Simulation summary

Q: What does DFT-PBEsol give for MnFeCo3Ni3 (space group P4mm)?
A: The density of states N(E) averaged over approximately EF ± 0.2 eV is 1.103 states/eV per atom, the spin polarization ratio near the Fermi energy is -26.38 % and the highest spin moment of any atom is 3.080 Bohr magnetons.

Task: estimate the DFT-PBEsol result for RuCoNiSi6 (space group P3m1) (at 5 GPa).
Answer: density of states N(E) averaged over approximately EF ± 0.2 eV 0.351 states/eV per atom

Task: estimate the DFT (r2SCAN) result for Ti3Nb3C4 (space group P-3m1) (at 2.5 GPa).
Answer: density of states N(E) averaged over approximately EF ± 0.2 eV 0.423 states/eV per atom

Q: What does DFT (r2SCAN) give for 1T-PtSe2?
A: The density of states N(E) averaged over approximately EF ± 0.2 eV is 0.196 states/eV per atom and the average Fermi velocity is 4.655 10⁵ m/s.